Calculated properties

r2SCAN on HSE06 geometries gives N on O's site in α-Al2O3 (space group R-3c) (charge 0, spin 1/2, about C2 symmetry, nucleus: Al with 5 O at 1.86 to 2.00 Å and 1 N at 1.89 Å, 1.89 Å from the atom with the most spin, mean of 2 alike) an aluminum-27 nuclear quadrupole coupling eQV_zz/h of -5.77 MHz and a Voronoi spin population of the atom of 0.001 electrons.